First-principles data

amorphous InGaZnO4 of low density (4.75 g/cm³), Ga atom (bonded to 4 O; 3.70 Å from the defect) at interstitial H (charge -1; as a hydroxyl; nearest metals Zn at 2.5 Å, Zn at 2.5 Å, Zn at 3.2 Å, Ga at 3.6 Å and In at 3.6 Å)
functional: LAK on r2SCAN geometries
remark: such values missed their lab check; a learned potential made the glass; metals trap two of the electrons, and in HSE06 such forms are almost never as stable as charge +1
gallium-71 quadrupolar coupling C_Q: -23.6 MHz

amorphous 3:1:1 indium-gallium-zinc oxide, Ga atom (bonded to 4 O at 1.80 to 1.86 Å), defect-free quenched configuration #2
functional: r²SCAN
remark: such values missed their lab check; a learned potential made the glass
gallium-71 quadrupolar coupling C_Q: 25.5 MHz
quadrupolar asymmetry parameter η_Q: 0.53

amorphous GaZnO_x (Ga/Zn = 2/1), Ga atom (bonded to 4 O at 1.82 to 1.93 Å) (the lower in coupling of 2 such), defect-free quenched configuration #2
functional: r2SCAN with semicore states
remark: such values missed their lab check; a learned potential made the glass
gallium-71 quadrupolar coupling C_Q: 24.9 MHz

amorphous In-Ga-Zn oxide (In:Ga:Zn = 2:2:1), Ga atom (neighbours O at 1.79, 1.87, 1.88 and 2.00 Å; nearest metal Ga at 2.84 Å; 3.25 Å from the defect) at interstitial H (charge +1; as a hydroxyl; nearest metals Ga at 2.3 Å, Zn at 2.5 Å, Zn at 2.9 Å, In at 3.0 Å and In at 3.1 Å)
functional: r²SCAN
remark: such values missed their lab check; a learned potential made the glass
gallium-71 quadrupolar coupling C_Q: 31.2 MHz
quadrupolar asymmetry parameter η_Q: 0.82

amorphous 1:4:1 indium-gallium-zinc oxide, Ga atom (bonded to 4 O; 3.87 Å from the defect) at an O vacancy holding one H (charge +1; as H on metal; the missing O was bonded to 1 In and 2 Ga; nearest metals Zn at 2.0 Å, In at 2.3 Å, Ga at 2.7 Å, Ga at 3.1 Å and Ga at 3.4 Å)
functional: r²SCAN
remark: such values missed their lab check; a learned potential made the glass; includes a lasting rearrangement of the glass
gallium-71 quadrupolar coupling C_Q: 17.6 MHz
quadrupolar asymmetry parameter η_Q: 0.39

amorphous In-Ga oxide (In:Ga = 2:1), Ga atom (bonded to 4 O; 3.58 Å from the defect) at an O vacancy (charge 0; the missing O was bonded to 3 In and 1 Ga; nearest metals In at 1.7 Å, In at 2.0 Å, Ga at 2.2 Å, In at 2.7 Å and Ga at 3.3 Å)
functional: r²SCAN
remark: such values missed their lab check; a learned potential made the glass; includes a lasting rearrangement of the glass
gallium-71 quadrupolar coupling C_Q: 23.0 MHz
quadrupolar asymmetry parameter η_Q: 0.51

amorphous 3:1:2 indium-gallium-zinc oxide, Ga atom (bonded to 4 O; 3.84 Å from the defect) at interstitial H (charge +1; as a hydroxyl; nearest metals Zn at 2.5 Å, In at 2.5 Å, Zn at 2.7 Å, In at 2.8 Å and Ga at 3.5 Å)
functional: HSE06 on r2SCAN geometries
remark: such values missed their lab check; a learned potential made the glass; includes a lasting rearrangement of the glass
gallium-71 quadrupolar coupling C_Q: -19.4 MHz

amorphous 4:1:1 indium-gallium-zinc oxide, Ga atom (bonded to 4 O; 3.59 Å from the defect) at an O vacancy (charge 0; the missing O was bonded to 3 In and 1 Zn; nearest metals In at 1.9 Å, In at 2.0 Å, In at 2.4 Å, Zn at 2.7 Å and Ga at 3.6 Å)
functional: HSE06 on r2SCAN geometries
remark: such values missed their lab check; a learned potential made the glass; it may ionize in a larger cell
gallium-71 quadrupolar coupling C_Q: -13.5 MHz